Computed values

crystal & case & method & remark & result \\
\hline
amorphous InGaZnO4 of low density (4.75 g/cm³) & Zn atom (bonded to 4 O and 1 H; to 5 O without the defect; 2.08 Å from the defect) at an O vacancy holding one H (charge -1; as H on metal; the missing O was bonded to 2 In, 1 Ga and 1 Zn; nearest metals Zn at 2.1 Å, Ga at 2.2 Å, In at 2.6 Å, Ga at 3.2 Å and In at 3.2 Å) & r2SCAN meta-GGA & such values missed their lab check; a learned potential made the glass; it may ionize in a larger cell; metals trap two of the electrons, and in HSE06 such forms are almost never as stable as charge +1; includes a lasting rearrangement of the glass & nuclear quadrupole coupling constant C_Q of ⁶⁷Zn 17.4 MHz; EFG asymmetry parameter η 0.66 \\
In-Ga-Zn oxide (amorphous, 1:1:4 metal atomic ratio) & Zn atom (bonded to 3 O; to 4 O without the defect; 1.72 Å from the defect) at an O vacancy (charge 0; the missing O was bonded to 1 In and 3 Zn; nearest metals Zn at 1.5 Å, Zn at 1.7 Å, In at 1.9 Å, Zn at 2.5 Å and Zn at 3.6 Å) & LAK on r²SCAN geometries & such values missed their lab check; a learned potential made the glass & nuclear quadrupole coupling constant C_Q of ⁶⁷Zn 14.4 MHz \\